Simulation summary

YScPt2Ga2 [P-3m1]; r2SCAN; unscreened free-carrier plasma energy ħω_p: 5.04 eV; minimum Drude plasma frequency over polarization directions: 4.83 eV; lowest volume plasmon energy E_p: 12.41 eV; LSPR quality factor −ε′/ε″ (λ = 633 nm): 0.07; fraction of incident sunlight absorbed by an opaque specimen: 44 %; visible light transmittance of a 10 nm film: 40 %
SrBiMn2O6 [I4mm]; r²SCAN+U; unscreened free-carrier plasma energy ħω_p: 3.39 eV; minimum Drude plasma frequency over polarization directions: 3.30 eV; lowest volume plasmon energy E_p: 11.02 eV; fraction of incident sunlight absorbed by an opaque specimen: 70 %; visible light transmittance of a 10 nm film: 79 %; hyperbolic bandwidth: 0.00 eV
RhUS3 [Pnma]; r2SCAN; unscreened free-carrier plasma energy ħω_p: 1.11 eV; minimum Drude plasma frequency over polarization directions: 0.53 eV; lowest volume plasmon energy E_p: 19.75 eV; fraction of incident sunlight absorbed by an opaque specimen: 60 %; visible light transmittance of a 10 nm film: 38 %; hyperbolic bandwidth: 0.00 eV
LaPt3Al2 [Cmcm]; r2SCAN; unscreened free-carrier plasma energy ħω_p: 3.68 eV; minimum Drude plasma frequency over polarization directions: 3.12 eV; lowest volume plasmon energy E_p: 13.90 eV; LSPR quality factor −ε′/ε″ (λ = 633 nm): 0.22; fraction of incident sunlight absorbed by an opaque specimen: 39 %; visible light transmittance of a 10 nm film: 29 %
Sc5Mg4Al [P4/mmm]; r2SCAN; unscreened free-carrier plasma energy ħω_p: 3.20 eV; minimum Drude plasma frequency over polarization directions: 2.92 eV; lowest volume plasmon energy E_p: 12.38 eV; LSPR quality factor −ε′/ε″ (λ = 633 nm): 0.18; fraction of incident sunlight absorbed by an opaque specimen: 41 %; visible light transmittance of a 10 nm film: 27 %
CuAu2ZnAl [P21/m]; r2SCAN; unscreened free-carrier plasma energy ħω_p: 6.21 eV; minimum Drude plasma frequency over polarization directions: 5.12 eV; LSPR quality factor −ε′/ε″ (λ = 633 nm): 0.74; fraction of incident sunlight absorbed by an opaque specimen: 28 %; visible light transmittance of a 10 nm film: 22 %; hyperbolic bandwidth: 0.00 eV
Ca2IrIn3 [P63/mmc]; r2SCAN; unscreened free-carrier plasma energy ħω_p: 3.54 eV; minimum Drude plasma frequency over polarization directions: 3.44 eV; lowest volume plasmon energy E_p: 12.55 eV; fraction of incident sunlight absorbed by an opaque specimen: 46 %; visible light transmittance of a 10 nm film: 23 %; hyperbolic bandwidth: 0.00 eV
Ni6In2N [P4/mmm]; r2SCAN; unscreened free-carrier plasma energy ħω_p: 2.89 eV; minimum Drude plasma frequency over polarization directions: 2.24 eV; lowest volume plasmon energy E_p: 14.57 eV; LSPR quality factor −ε′/ε″ (λ = 633 nm): 0.03; fraction of incident sunlight absorbed by an opaque specimen: 45 %; visible light transmittance of a 10 nm film: 34 %
HfNi3Pt4 [I4/mmm]; r2SCAN; unscreened free-carrier plasma energy ħω_p: 3.37 eV; minimum Drude plasma frequency over polarization directions: 2.81 eV; lowest volume plasmon energy E_p: 22.21 eV; LSPR quality factor −ε′/ε″ (λ = 633 nm): 0.01; fraction of incident sunlight absorbed by an opaque specimen: 37 %; visible light transmittance of a 10 nm film: 19 %
HfNb2Au6 [R-3m]; r2SCAN; unscreened free-carrier plasma energy ħω_p: 3.10 eV; minimum Drude plasma frequency over polarization directions: 2.87 eV; lowest volume plasmon energy E_p: 12.33 eV; LSPR quality factor −ε′/ε″ (λ = 633 nm): 0.18; fraction of incident sunlight absorbed by an opaque specimen: 40 %; visible light transmittance of a 10 nm film: 15 %
Ca2La2Ru [P4/mmm]; r2SCAN; unscreened free-carrier plasma energy ħω_p: 2.81 eV; minimum Drude plasma frequency over polarization directions: 2.54 eV; lowest volume plasmon energy E_p: 10.30 eV; LSPR quality factor −ε′/ε″ (λ = 633 nm): 0.31; fraction of incident sunlight absorbed by an opaque specimen: 40 %; visible light transmittance of a 10 nm film: 32 %
Ti2TaNb [P4/mmm]; r2SCAN; unscreened free-carrier plasma energy ħω_p: 5.29 eV; minimum Drude plasma frequency over polarization directions: 5.22 eV; lowest volume plasmon energy E_p: 10.56 eV; LSPR quality factor −ε′/ε″ (λ = 633 nm): 0.26; fraction of incident sunlight absorbed by an opaque specimen: 37 %; visible light transmittance of a 10 nm film: 34 %
WNi9Ga2 [P4/mmm]; r2SCAN; unscreened free-carrier plasma energy ħω_p: 2.25 eV; minimum Drude plasma frequency over polarization directions: 1.76 eV; lowest volume plasmon energy E_p: 17.57 eV; LSPR quality factor −ε′/ε″ (λ = 633 nm): 0.28; fraction of incident sunlight absorbed by an opaque specimen: 35 %; visible light transmittance of a 10 nm film: 16 %
Eu3GaP3 [Cmce]; r²SCAN+rVV10; unscreened free-carrier plasma energy ħω_p: 0.95 eV; minimum Drude plasma frequency over polarization directions: 0.86 eV; lowest volume plasmon energy E_p: 14.30 eV; fraction of incident sunlight absorbed by an opaque specimen: 69 %; visible light transmittance of a 10 nm film: 52 %; hyperbolic bandwidth: 0.00 eV
Sr3Ga2Ge2 [Immm]; r2SCAN; unscreened free-carrier plasma energy ħω_p: 2.44 eV; minimum Drude plasma frequency over polarization directions: 0.98 eV; lowest volume plasmon energy E_p: 0.69 eV; interband threshold energy E_ib: 0.62 eV; transparency window width above the plasmon energy: 0.00 eV; fraction of incident sunlight absorbed by an opaque specimen: 58 %
Ag6Au2Al [C2/m]; r2SCAN; unscreened free-carrier plasma energy ħω_p: 6.96 eV; minimum Drude plasma frequency over polarization directions: 6.69 eV; LSPR quality factor −ε′/ε″ (λ = 633 nm): 1.6; fraction of incident sunlight absorbed by an opaque specimen: 20 %; visible light transmittance of a 10 nm film: 36 %; hyperbolic bandwidth: 0.00 eV